Calculated properties

a (3 3 1)-oriented H₆Mg₂Ru surface (space group No. 225) (top layer 2 H (out of MgH₃), then MgH (out of MgH₃) and Ru, from the bulk band edges) was studied in HSE06, where its ionization energy equals 6.91 eV.
Cd vacancy in CsRb2CdH5 (space group I4/mcm) (in equilibrium with the phases into which the crystal would decompose) was studied in r2SCAN with HSE06 band edges, where its formation energy with Fermi level in mid gap equals 1.38 eV.
Within HSE06, a (1 0 1)-oriented AsBaFMn surface (space group No. 129) (top layer As, then MnF, from the bulk band edges) is found to have an electron affinity of 2.82 eV.
Within r2SCAN with HSE06 band edges, a P atom occupying an As lattice site in As₂CaGa₂ (space group No. 194) (defect formation energy minimized over growth conditions) is found to have a formation energy with Fermi level in mid gap of 0.04 eV.
An Au interstitial in zinc-blende InP was studied in r2SCAN+rVV10 with HSE06 band edges, where its transition level above valence band (+1/0) equals 1.41 eV and its transition level below conduction band (+1/0) equals 0.01 eV.
Within r2SCAN, Cu in dilute solid solution in Al₂CTa₃ (space group No. 213) (remark: it replaces Al; with a chemical potential of -0.42 eV for the replaced atom) is found to have a heat of solution from its element of -0.23 eV.
A Gd atom occupying a Ga lattice site in Ga₂SSi (space group No. 122) (defect formation energy minimized over growth conditions) was studied in r2SCAN with HSE06 band edges (remark: further charges may be stable), where its formation energy with Fermi level at valence band top (charge +2) equals 1.87 eV, its formation energy with Fermi level at valence band top (charge +1) equals 2.40 eV, its formation energy with Fermi level at valence band top (charge 0) equals 2.86 eV, its formation energy with Fermi level at valence band top (charge -1) equals 4.87 eV and its formation energy with Fermi level at valence band top (charge -2) equals 7.24 eV.
Within r2SCAN with HSE06 band edges, a vacant Ga site in AgCd₂GaS₄ (space group No. 31) (remark: further charges may be stable) is found to have a transition level above valence band (+3/+2) of 0.16 eV, a transition level below conduction band (+3/+2) of 2.06 eV, a transition level above valence band (+2/+1) of 0.31 eV, a transition level below conduction band (+2/+1) of 1.91 eV, a transition level above valence band (+1/-1) of 1.05 eV and a transition level below conduction band (+1/-1) of 1.17 eV.
The (10-10) surface of BaPdAs (space group P-6m2) (ending in Ba over As) was studied in r2SCAN+rVV10, where its work function equals 1.96 eV.
Within HSE06, the vacancy–N complex (Va_Al–N_O) in theta-Al₂O₃ (space group No. 12) (remark: N_O–v_Al(-3) may not be converged; N_O–v_Al can rearrange into a lower defect) is found to have a net spin moment (charge -3) of 1 μB.
a (1 0 0)-oriented ClDyMoO₄ surface (space group No. 12) (top layer O, then Cl and Mo) was studied in r2SCAN, where its outer atoms move out from slab middle (O) equals -0.08 Å.
Within r2SCAN, Sc/Ti site exchange in Cu₆Sc₅Ti (space group No. 71) (charge: 0) is found to have an energy to exchange two nearby atoms of -0.05 eV.
Within r2SCAN+rVV10, a neutral Hg vacancy in HgCdSe2 (space group Pmn21) (Hg-rich) is found to have a formation energy of 1.99 eV.
A Gd atom occupying a Ge lattice site in alpha-GeTe was studied in r2SCAN+rVV10 with HSE06 band edges (remark: 4f levels left out), where its transition level above valence band (+1/0) equals 0.72 eV and its transition level below conduction band (+1/0) equals 0.00 eV.
Within r2SCAN, a vacancy of B next to a vacancy of N in BN (space group F-43m) (remark: v_N can rearrange into a lower defect) is found to have a binding energy (positive if they attract) (v_B(0) + v_N(+2) → v_B–v_N(+2)) of 2.88 eV, a binding energy (positive if they attract) (v_B(0) + v_N(+1) → v_B–v_N(+1)) of 2.35 eV, a binding energy (positive if they attract) (v_B(-1) + v_N(+1) → v_B–v_N(0)) of 2.69 eV and a binding energy (positive if they attract) (v_B(-2) + v_N(+1) → v_B–v_N(-1)) of 3.37 eV.
Within DD-RSH-CAM, a S-on-F antisite defect in F₄La₂S₂Sr (space group No. 139) is found to have a transition level above valence band (+1/-1) of 1.72 eV and a transition level below conduction band (+1/-1) of 1.82 eV.